{"formula": "amorphous InGaZnO4", "case": "O atom (bonded to 2 In, 1 Ga and 1 Zn; 3.69 Å from the defect) at interstitial H (charge -1; as a hydroxyl; nearest metals Zn at 2.4 Å, Ga at 2.7 Å, In at 2.8 Å, In at 2.9 Å and Zn at 3.3 Å)", "xc": "r²SCAN", "remark": "not checked against measurements; a learned potential made the glass; metals trap two of the electrons, and in HSE06 such forms are almost never as stable as charge +1; includes a lasting rearrangement of the glass; without the cell's charged background, about 0.2 eV higher per unit of positive charge; with the core hole its sign may differ", "initial-state O 1s binding-energy shift (relative to its element's mean in the defect-free film) [eV]": 0.55, "initial-state O 1s binding-energy shift (relative to the same atom without the defect) [eV]": 0.20}